Calculated properties

When a gallium dangling bond back-bonded to three nitrogen atoms near the interface of Si3N4 on polar GaN faces (0.6 Å into the GaN from interface 1, the Ga face, (0001), of GaN against Si3N4, total charge 0, reaction: Ga• + HF → Ga-F + H) is calculated with r²SCAN+rVV10 (remark: one path at one site in one model; the released atom ends up bonded, not free; an end point may not be fully relaxed; more than one step, with one saddle converged; not checked against measurements), the energy of the transition state relative to the neutral dangling bond alone and HF in the gas is 0.42 eV.